- cyclo[C(C(C)(CH3))CHCHC(CO)CHCH]/Ru(10-11) adsorption system: rev-vdW-DF2 adsorbate net charge from Bader charge analysis -1.51 e, ΔWF on adsorption, 1.59 nm² per adsorbate -0.58 eV, upper end of the adsorbate's harmonic vibrational spectrum 3090 1/cm
- cyclo[C(CHCH)CHCHCHCHCH] adsorbed on Mo(110): rev-vdW-DF2 adsorbate net charge from Bader charge analysis -1.74 e, ΔWF on adsorption, 1.12 nm² per adsorbate -0.78 eV, upper end of the adsorbate's harmonic vibrational spectrum 3087 1/cm